Computed values

crystal  space group  system  functional  surface formation energy [J/m2]
(111) ZrSnO₄ surface  #13  -  r²SCAN  1.35
monticellite (CaMgSiO4)  Pnma  (121) surface  r²SCAN  1.37
(221) CsI₇ surface  #63  -  r²SCAN+rVV10  0.13
(112) LaOsGe₃ surface  #107  -  GGA-PBEsol  1.35
(001) FeGaAl surface  #47  -  r²SCAN  1.53
(211) PaB₄ surface  #127  -  r²SCAN+rVV10  2.52
(110) Sn₁₆O₃₁Se surface  #42  -  r²SCAN  1.52
(101) LiSiF₅ surface  #2  -  r²SCAN+rVV10  0.41
ZnSiAsP  Cc  (22-3) surface  r²SCAN  0.91
CoTe  P63/mmc  (11-22) surface  r²SCAN+rVV10  0.86
(211) Ti₃Pt surface  #223  -  r²SCAN  2.18
(0001) ErZr₂Fe₉ surface  #166  -  r²SCAN  2.24